Task: estimate the r2SCAN+rVV10 result for a Se atom (bonded to 2 H, and to Ru of the surface) of intact adsorbed H2Se on clean (0001) surface of ruthenium (areal coverage of 0.99 per square nanometer) (remark: at best metastable, as a reacted form is lower).
Answer: Se–H bond length 1.48 Å, length of the Se-Ru bond to the substrate 2.49 Å and height relative to the topmost heavy atom of the surface before adsorption 2.5 Å